Relaxed structures from a DFT study of the reaction NH3* → NH2* + H* on Ir(111) precovered with 1.9 CH2CHCH2 per nm²

They can include metastable forms and reference structures, such as a clean host or a free molecule. Learned potentials proposed many of the starting structures, and made any amorphous part.

A slab (C6H10Ir96), relaxed in rev-vdW-DF2 with the first 64 atoms held:
112
Lattice="10.9144 0 0 -5.4572 9.4522 0 0 0 27.5" pbc="T T F"
Ir 1.364 0.788 6
Ir 4.093 0.788 6
Ir 6.822 0.788 6
Ir 9.55 0.788 6
Ir 0 3.151 6
Ir 2.729 3.151 6
Ir 5.457 3.151 6
Ir 8.186 3.151 6
Ir -1.364 5.514 6
Ir 1.364 5.514 6
Ir 4.093 5.514 6
Ir 6.822 5.514 6
Ir -2.729 7.877 6
Ir 0 7.877 6
Ir 2.729 7.877 6
Ir 5.457 7.877 6
Ir 0 0 8.228
Ir 2.729 0 8.228
Ir 5.457 0 8.228
Ir 8.186 0 8.228
Ir -1.364 2.363 8.228
Ir 1.364 2.363 8.228
Ir 4.093 2.363 8.228
Ir 6.822 2.363 8.228
Ir -2.729 4.726 8.228
Ir 0 4.726 8.228
Ir 2.729 4.726 8.228
Ir 5.457 4.726 8.228
Ir -4.093 7.089 8.228
Ir -1.364 7.089 8.228
Ir 1.364 7.089 8.228
Ir 4.093 7.089 8.228
Ir 0 1.575 10.456
Ir 2.729 1.575 10.456
Ir 5.457 1.575 10.456
Ir 8.186 1.575 10.456
Ir -1.364 3.938 10.456
Ir 1.364 3.938 10.456
Ir 4.093 3.938 10.456
Ir 6.822 3.938 10.456
Ir -2.729 6.301 10.456
Ir 0 6.301 10.456
Ir 2.729 6.301 10.456
Ir 5.457 6.301 10.456
Ir -4.093 8.665 10.456
Ir -1.364 8.665 10.456
Ir 1.364 8.665 10.456
Ir 4.093 8.665 10.456
Ir 1.364 0.788 12.684
Ir 4.093 0.788 12.684
Ir 6.822 0.788 12.684
Ir 9.55 0.788 12.684
Ir 0 3.151 12.684
Ir 2.729 3.151 12.684
Ir 5.457 3.151 12.684
Ir 8.186 3.151 12.684
Ir -1.364 5.514 12.684
Ir 1.364 5.514 12.684
Ir 4.093 5.514 12.684
Ir 6.822 5.514 12.684
Ir -2.729 7.877 12.684
Ir 0 7.877 12.684
Ir 2.729 7.877 12.684
Ir 5.457 7.877 12.684
Ir -1.353 2.363 14.888
Ir 1.385 2.356 14.912
Ir 4.091 2.357 14.912
Ir 6.815 2.354 14.899
Ir -2.724 4.734 14.887
Ir 0.01 4.727 14.896
Ir 2.743 4.733 14.904
Ir 5.461 4.733 14.905
Ir -1.361 7.113 14.933
Ir 1.374 7.084 14.91
Ir 4.099 7.072 14.924
Ir 6.812 7.076 14.923
Ir -5.447 9.441 14.884
Ir -2.714 9.449 14.925
Ir -0.008 9.437 14.905
Ir 2.731 9.444 14.887
Ir 0 1.572 17.071
Ir 5.514 1.579 17.056
Ir 8.209 1.573 17.071
Ir -1.351 3.929 17.075
Ir 1.368 3.933 17.068
Ir 4.114 3.904 17.052
Ir 6.861 3.915 17.07
Ir -2.704 6.269 17.063
Ir 0.021 6.269 17.071
Ir -4.12 8.659 17.055
Ir 1.398 8.663 17.064
Ir 4.101 8.701 17.06
Ir 2.711 1.579 17.18
Ir 2.721 6.306 17.179
Ir 5.492 6.289 17.283
Ir -1.345 8.638 17.259
C 4.071 0.364 19.288
C 2.916 1.267 19.278
C 4.489 5.75 19.289
C 3.117 6.276 19.273
H 5.055 0.833 19.439
C 5.669 6.538 19.424
C -1.455 8.398 19.408
H 4.593 4.667 19.456
H 1.993 0.816 19.665
H 3.115 2.24 19.746
H 2.386 5.604 19.74
H 3.035 7.301 19.661
H 5.556 7.588 19.712
H -2.41 7.955 19.706
H 6.575 6.052 19.795
H -0.574 7.865 19.772
